Calculated properties

| Compound | System | Functional | Remark | Reaction free energy at 25 °C [kJ/mol] |
|---|---|---|---|---|
| solution-phase reaction H<sub>2</sub>O<sub>2</sub> + Ge(GeH<sub>3</sub>)<sub>2</sub>(OGeH<sub>3</sub>)<sub>2</sub> → H<sub>2</sub>O + Ge(GeH<sub>3</sub>)(OGeH<sub>3</sub>)<sub>3</sub> (solvent: water) | undissociated molecules at 1 mol/L in pure water, no explicit solvent | PBE0-D3(BJ)/SMD//B3LYP-D4 | checked against only a few measurements | -360.9 |